- reaction Ti(N(CH3)2)(Cp)* → Ti(N(CH3)2)* + (Cp)* on Si-terminated C54-TiSi2(111): r2SCAN+rVV10//rev-vdW-DF2 (remark: the same calculation in rev-vdW-DF2 missed its lab check; no saddle, and the path may rise further) E_max(proposed path) − E(adsorbed reactant) 1.96 eV
- Al(C2H5)2I(ads) → Al(C2H5)2(ads) + I(ads) on Al-terminated γ-TiAl(110): rev-vdW-DF2 (remark: this method missed its lab check; no saddle was found on the path; a reactant or product has no intact minimum; further bonds break past the saddle) E_max(proposed path) − E(adsorbed reactant) 0.00 eV, E_max of the proposed path vs. gas-phase reactant -1.48 eV
- Al(CH2CHCH2)(C2H5)(a) → Al(C2H5)(a) + CH2CHCH2(a), NiAl(110), Al/Ni termination: RPBE//rev-vdW-DF2 (remark: no saddle was found on the path) E_max(proposed path) − E(adsorbed reactant) 0.45 eV
- IrF2* → IrF* + F* on Ir(211): optB88-vdW//rev-vdW-DF2 (remark: the same calculation in rev-vdW-DF2 missed its lab check; no saddle was found on the path) E_max(proposed path) − E(adsorbed reactant) 0.05 eV
- formation of Mo(NH)* and PF3* from Mo(NH)(PF3)* on the Mo/N-terminated (001) facet of β-phase Mo2N: r2SCAN+rVV10//rev-vdW-DF2 (remark: the same calculation in rev-vdW-DF2 missed its lab check; an earlier saddle may be higher; no saddle was found on the path; further bonds break past the saddle) E_max(proposed path) − E(adsorbed reactant) 0.76 eV
- reaction RuO4* → RuO3* + O* on Al-terminated RuAl(100) precovered with 2.8 CH3CH(CH2)CH3 per nm², in-plane cell area 1.07 nm²: RPBE//rev-vdW-DF2 (remark: the surface itself rearranges; the layer rearranges into a higher form than its reference, and a lower one may exist; the barrier may be too high, as the path starts above the reactants' lowest state; no saddle, and the path may rise further) E_max(proposed path) − E(adsorbed reactant) 0.83 eV
- F atom transfer from adsorbed SiFI to the Si-terminated (112) surface of tetragonal MoSi2, leaving SiI*: optB88-vdW//rev-vdW-DF2 (remark: the same calculation in rev-vdW-DF2 missed its lab check; the surface itself rearranges; no saddle was found on the path) E_max(proposed path) − E(adsorbed reactant) 0.77 eV
- MoO(C6H6)(a) → MoO(a) + C6H6(a) on the molybdenum (321) surface: rev-vdW-DF2 (remark: this method missed its lab check; no saddle was found on the path) E_max(proposed path) − E(adsorbed reactant) 0.38 eV
- reaction Al(Me-amd)(CH3)* → Al(Me-amd)* + CH3* on Rh(111), Me-amd: N,N'-dimethylacetamidinate: optB88-vdW//rev-vdW-DF2 (remark: the same calculation in rev-vdW-DF2 missed its lab check; no saddle, as the path falls straight to the products) E_max(proposed path) − E(adsorbed reactant) 0.67 eV
- WO(CH3)Cl3(a) → WOCl3(a) + CH3(a) on the tungsten (110) surface: rev-vdW-DF2 (remark: this method missed its lab check; no saddle, as the path falls straight to the products; further bonds break past the saddle) E_max(proposed path) − E(adsorbed reactant) 0.17 eV
- reaction Ni(cyclo[CCHCHCHCH])(Cp)* → Ni(Cp)* + cyclo[CCHCHCHCH]* on Ni(111): r2SCAN+rVV10//rev-vdW-DF2 (remark: the same calculation in rev-vdW-DF2 missed its lab check; no saddle, and the path may rise further; the top lies below the separated reactants or products) E_max(proposed path) − E(adsorbed reactant) 0.86 eV
- AlH2(CH3)(a) → AlH2(a) + CH3(a), CoAl(110), Al/Co termination: RPBE//rev-vdW-DF2 (remark: no saddle, as the path falls straight to the products) E_max(proposed path) − E(adsorbed reactant) 1.35 eV, E_max of the proposed path vs. gas-phase reactant -1.75 eV